Simulation summary

Q: What does PBEsol ΔSCF on r2SCAN+rVV10 geometries give for a surface O atom (bonded to 2 H and Hf; donating an H bond to O; 1.1 Å below the adsorbate-free surface's top heavy atom) beside reacted SiH3Cl (split into SiH3 (on O) and Cl (on Hf)) on amorphous HfO2 with 6.7 OH groups/nm² (adsorbed at a surface density of 0.84 × 10¹⁴ per cm²) (remark: its lab check passed, but had no case like this; one small patch, and a learned potential made the glass; other products may be lower)?
A: The EB(O 1s) (adsorbate-free surface E_vac = 0, calibrated to one experimental line) is 537.80 eV and the O 1s BE shift from the substrate signal is 3.29 eV.

Task: estimate the HSE06 ΔSCF on r2SCAN+rVV10 geometries result for a surface O atom (bonded to H and Si, and to Ga of the adsorbate; donating an H bond to O; 0.1 Å below the adsorbate-free surface's top heavy atom) beside the adsorbed product of the step O-GaMe2* + O3 → O-GaMe(OOOMe)* (earlier: GaMe3 binds at O-H and loses Me as CH4) on SiO2(101) (α-cristobalite, single SiOH: 4.9 nm⁻²) (adsorbed at a surface density of 0.61 × 10¹⁴ per cm²) (remark: its lab check passed, but had no case like this; the product may have lower forms).
Answer: EB(O 1s) (adsorbate-free surface E_vac = 0, calibrated to one experimental line) 539.44 eV and O 1s BE shift from the substrate signal 1.49 eV

Q: What does PBEsol ΔSCF on r2SCAN+rVV10 geometries give for a surface O atom (bonded to 2 Al, and to Al of the adsorbate; level with the adsorbate-free surface's top heavy atom) beside the adsorbed product of the step O-AlMe(OiPr)* + H2O → O-Al(OH)(OiPr)* + CH4 (earlier: AlMe2(OiPr) monomer binds at O-H and loses Me as CH4) on surface-hydroxylated (0001) α-Al2O3 (areal density of bridging OH = 15.3 nm⁻²) (adsorbed at a surface density of 0.73 × 10¹⁴ per cm²) (remark: its lab check passed, but had no case like this; the product may have lower forms)?
A: The EB(O 1s) (adsorbate-free surface E_vac = 0, calibrated to one experimental line) is 533.96 eV and the O 1s BE shift from the substrate signal is -0.38 eV.